Simulation summary

| Formula | Symmetry | Case | Functional | Remark | Result |
|---|---|---|---|---|---|
| Mn2PtNi5 | Pmmm | -1% uniaxial strain along [100] | GGA-PBE | - | density of states within about 0.2 eV of the Fermi level 1.025 states/eV per atom; spin polarisation near the Fermi level 11.23 %; largest spin moment on one atom 3.214 μB |
| HfTi3O8 | P-4m2 | +4.5% shear strain between [110] and [001] | GFN1-xTB (tight binding) | doubtful: the cells may differ in a second way, such as a distortion that only some of them made, so their differences needn't come from the stated change | energy relative to the unstrained cell -4.077 meV/atom |
| body-centered cubic La | - | at 4 GPa | SCAN | - | density of states within about 0.2 eV of the Fermi level 2.555 states/eV per atom; mean Fermi velocity 3.330 10⁵ m/s |
| Sn₂FeMn₅ | Amm2 | at 15 GPa | MACE-MPA-0 (machine-learned potential) | - | volume 12.5 Å³ per atom |